DFT results

| compound | symmetry | theory | computed min. direct gap [eV] | computed electronic band gap Eg with SOC included [eV] |
|---|---|---|---|---|
| O3 Tl2 Zr1 | Cmcm, #63 | hybrid DFT (HSE06) | 2.25 | 2.18 |